InAlSe$_{2}$ (indium aluminum selenide) (space group Cc)
functional: mTASK
m$_{e}$*: 0.27 m0

monoclinic Hg₃STeSe (space group Cc)
functional: Stillinger-Weber (force field)
polycrystalline shear wave velocity: 1.495 km s⁻¹
Debye temperature from elastic wave velocities: 163.2 K